| compound | system | functional | remark | E<sub>seg</sub> relative to a substitutional site in bulk Cu (negative if bound) [eV] |
|---|---|---|---|---|
| Mg at the Σ9 (221)[1-10] symmetric tilt grain boundary in fcc Cu | substituting for Cu 3.4 Å from the boundary plane, one solute atom per 0.77 nm² | r2SCAN | this method missed its lab check | -0.07 |